DFT results

formula	symmetry	case	method	result	experimental value
AlLiSe2	P-3m1	-	PBEsol	softest optical mode frequency at q = 0 (negative if unstable) 131.6 cm^-1; average electronic part of the relative permittivity 7.405; orientation-averaged phonon thermal conductivity at 300 K 3.825 W m⁻¹ K⁻¹; κph(300 K) perpendicular to the c axis 4.787 W m⁻¹ K⁻¹; κph ∥ c at 300 K 1.901 W m⁻¹ K⁻¹; mean κ_lat of the monoisotopic crystal at T = 300 K 3.904 W m⁻¹ K⁻¹	-
O2Si	P21/c	+0.75% biaxial strain in the (100) plane	PBEsol	softest optical mode frequency at q = 0 (negative if unstable) 20.60 cm^-1; average electronic part of the relative permittivity 2.235; n∞ (orientational average) 1.495	unstrained O2Si (amorphous): electronic permittivity 2.25, refractive index 1.458 (visible)
PtTa	Cmcm	-	PBEsol	softest optical mode frequency at q = 0 (negative if unstable) 88.48 cm^-1	-
CrIr3Ni3V	P-6m2	-	r2SCAN	softest optical mode frequency at q = 0 (negative if unstable) 98.57 cm^-1	-